Computed values

cubic diamond (carbon), substitutional S dopant complexed with a substitutional S dopant (SC–SC), charge +1, spin 1/2, about C2h symmetry, nucleus: C with 4 C at 1.53 to 1.57 Å, 2.55 Å from the atom with the most spin, mean of 4 alike
functional: HSE06
principal ¹³C hyperfine value (smallest in size): 5.55 MHz
principal ¹³C hyperfine value (middle in size): 5.95 MHz
principal ¹³C hyperfine value (largest in size): 7.86 MHz
core-polarization part of the isotropic ¹³C hyperfine coupling: 0.58 MHz